Calculated properties

Compound; Symmetry; Method; Calculated direct band gap [eV]; lab value
orthorhombic InGaP2; Pmn2_1; r²SCAN; 1.458; Ga0.5In0.5P (alloy, F-43m): band gap = 1.9 eV (298 K, direct, random alloy (disordered Ga/In))